First-principles data

- monoclinic HfO2(-111) after fluorination to a coverage of 18.3 F/nm², one impact of a neutral 50 eV Ar atom, incident along the normal, aimed at a point 0.1 Å from the middle of the widest gap between the top atoms, on a line that passes 1.73 Å from F 1.0 Å above the top and 1.85 Å from F 0.3 Å above the top, slab at 0 K, at the moment of the greatest force on the projectile: r2SCAN molecular dynamics (remark: the total energy wasn't well conserved; one trajectory, not a mean) instantaneous projectile kinetic energy 6.66 eV
- amorphous SiO2 with 1.4 free OH per nm², one impact of a neutral 25 eV Ne atom, incident along the normal, aimed at a point 0.1 Å from the highest Si atom, on a line that passes 1.28 Å from O at the top and 1.96 Å from H 0.1 Å above the top, slab at 0 K, depths below the host's highest atom, negative above it: r2SCAN molecular dynamics (remark: the total energy wasn't well conserved; one trajectory, not a mean; a learned potential made the glass) kinetic energy (KE) of the bombarding particle after 0.8 fs 25.00 eV, kinetic energy (KE) of the bombarding particle after 5.1 fs 24.72 eV, kinetic energy (KE) of the bombarding particle after 9.3 fs 22.63 eV, kinetic energy (KE) of the bombarding particle after 14 fs 16.01 eV, kinetic energy (KE) of the bombarding particle after 18.7 fs 5.71 eV, kinetic energy (KE) of the bombarding particle after 21.2 fs 3.71 eV